Computed values

amorphous HfO2 with 6.7 OH per nm², reaction O-H* + CoCp(CO)2 → O-Co(CO)2* + CpH (CoCp(CO)2 = dicarbonyl(cyclopentadienyl)cobalt), 1.19 nm² cell / r2SCAN+rVV10 (remark: one patch of a glass that a learned potential made; other bonds change too) / interatomic distance across the newly formed Co–O bond in the relaxed product 1.87 Å